DFT results

We ran HSE06 at r2SCAN's lattice on the Li_Zn–V_Se center in zinc-blende ZnSe (F4̄3m, cubic) (-1 charge state, C_3v configuration) (remark: the structure may be metastable in r2SCAN) and found that its Li–Se separation averaged over 3 neighbours of the defect's lithium atom (64-site supercell, single-k-point sampling) is 2.449 Å.